{"compound": "Hf3S6Se2Sn", "space_group": "C2/m", "method": "DFT-PBEsol", "remark": "doubtful: it includes the strain energy of another functional's geometry", "E_f [eV atom⁻¹]": -1.21}
{"compound": "AsCoLi", "space_group": "P4/nmm", "method": "DFT-r2SCAN", "remark": "doubtful: it includes the strain energy of another functional's geometry", "E_f [eV atom⁻¹]": -0.46}
{"compound": "CGeSi10", "space_group": "Cm", "method": "PET-OMAD-S (machine-learned potential)", "E_f [eV atom⁻¹]": 0.12}
{"compound": "InAlO3", "space_group": "R32", "method": "PBEsol+D3(BJ)", "E_f [eV atom⁻¹]": -2.34}
{"compound": "Ge5N8Si", "space_group": "R-3m", "method": "SevenNet-0 (machine-learned potential)", "E_f [eV atom⁻¹]": -0.16}
{"compound": "TiSnO4", "space_group": "Pmn21", "method": "DFT-PBEsol", "E_f [eV atom⁻¹]": -2.42}
{"compound": "O8Si2TaY", "space_group": "I-4", "method": "DFT-r2SCAN", "remark": "doubtful: it includes the strain energy of another functional's geometry", "E_f [eV atom⁻¹]": -3.14}
{"compound": "O4SiSn", "space_group": "P-42_1m", "method": "PBE+D3", "remark": "doubtful: it includes the strain energy of another functional's geometry", "E_f [eV atom⁻¹]": -1.98}
{"compound": "K2N3Na2PPb2", "space_group": "Fmm2", "method": "DFT-PBEsol", "remark": "doubtful: it includes the strain energy of another functional's geometry", "E_f [eV atom⁻¹]": 0.39}
{"compound": "LaO8Ta2Y", "space_group": "P2", "method": "MS2", "remark": "doubtful: it includes the strain energy of another functional's geometry", "E_f [eV atom⁻¹]": -3.40}
{"compound": "NRuW", "space_group": "P4/nmm", "method": "PET-OMat-S (machine-learned potential)", "E_f [eV atom⁻¹]": -0.13}
{"compound": "stannous sulfate (SnSO4)", "space_group": "Pnma", "system": "two-dimensional crystal, 1 monolayer", "method": "SevenNet-0 (machine-learned potential)", "remark": "doubtful: it includes the strain energy of another functional's geometry", "E_f [eV atom⁻¹]": -1.36}
{"compound": "Al3As2InSb2", "space_group": "Pm", "method": "DFT-PBEsol", "E_f [eV atom⁻¹]": -0.21}
{"compound": "BiCdClO2", "space_group": "P2_1/m", "system": "two-dimensional crystal, 1 monolayer", "method": "PBE+D3(BJ)", "E_f [eV atom⁻¹]": -1.10}
{"compound": "OS3Ti2", "space_group": "Amm2", "method": "SevenNet-l3i5 (machine-learned potential)", "E_f [eV atom⁻¹]": -1.57}
{"compound": "CFe2SiTh", "space_group": "Cmcm", "method": "DFT-r2SCAN", "remark": "doubtful: it includes the strain energy of another functional's geometry", "E_f [eV atom⁻¹]": -0.34}
{"compound": "AgB6LuMg", "space_group": "Amm2", "method": "DFT-PBEsol", "E_f [eV atom⁻¹]": -0.14}
{"compound": "As3Be3La2P", "space_group": "Amm2", "method": "AM05", "remark": "doubtful: it includes the strain energy of another functional's geometry", "E_f [eV atom⁻¹]": -0.55}
{"compound": "Rb2Pb2Sn2O7", "space_group": "P-3", "method": "MACE-MPA-0 (machine-learned potential)", "E_f [eV atom⁻¹]": -1.58}
{"compound": "Ba3OPb2SSr3", "space_group": "I-42m", "method": "DFT-PBE", "E_f [eV atom⁻¹]": -1.20}
{"compound": "W2Ta2S3Te3Se2", "space_group": "P3m1", "method": "MACE-MPA-0 (machine-learned potential)", "remark": "doubtful: it includes the strain energy of another functional's geometry", "E_f [eV atom⁻¹]": -0.54}
{"compound": "Be2Cd3Hg3S12Zn4", "space_group": "Cm", "method": "PET-OMat-S+D3(BJ) (machine-learned potential)", "E_f [eV atom⁻¹]": -0.63}
{"compound": "CdI2-type tin(IV) selenide", "system": "two-dimensional crystal, 1 monolayer", "method": "DFT (LDA)", "remark": "doubtful: it includes the strain energy of another functional's geometry", "E_f [eV atom⁻¹]": -0.27}
{"compound": "rock-salt AgCl", "space_group": "Fm-3m", "measured": "formation enthalpy -0.6581 eV/atom (cubic, 298 K)", "method": "DFT-PBEsol", "E_f [eV atom⁻¹]": -0.51}
{"compound": "Cd2Mg3O6Zn", "space_group": "C2/m", "method": "r2SCAN+D3(BJ)", "remark": "doubtful: it includes the strain energy of another functional's geometry", "E_f [eV atom⁻¹]": -2.17}
{"compound": "Co3GeMo3Si2Sn", "space_group": "Pm", "method": "DFT-r2SCAN", "E_f [eV atom⁻¹]": -0.01}
{"compound": "D03 Co3Fe", "method": "MACE-MPA-0 (machine-learned potential)", "E_f [eV atom⁻¹]": 0.03}
{"compound": "La3Rh3Sb2Sn", "space_group": "Amm2", "method": "DFT-PBE", "E_f [eV atom⁻¹]": -0.92}
{"compound": "MoSeTe", "space_group": "P2_1/m", "system": "two-dimensional crystal, 1 monolayer", "method": "r2SCAN+D3(BJ)", "remark": "doubtful: it includes the strain energy of another functional's geometry", "E_f [eV atom⁻¹]": -0.41}
{"compound": "Ag8OF3", "space_group": "P-3m1", "method": "DFT-PBEsol", "E_f [eV atom⁻¹]": -0.52}
{"compound": "Mn4Se3Te", "space_group": "Amm2", "method": "SevenNet-0 (machine-learned potential)", "remark": "doubtful: it includes the strain energy of another functional's geometry", "E_f [eV atom⁻¹]": -0.25}
{"compound": "Al3AsGaPSb2", "space_group": "Pm", "method": "DFT-r2SCAN", "E_f [eV atom⁻¹]": -0.40}